DFT results

Al2PAs [#115] by CHGNet 0.3.0 (machine-learned potential) → lowest zone-center optical phonon frequency (negative if imaginary) 15.22 1/cm
ZrB12 [Fm-3m], +2.4% biaxial strain in the (111) plane, other dimensions held by hybrid DFT (HSE06) → lowest zone-center optical phonon frequency (negative if imaginary) 183.6 1/cm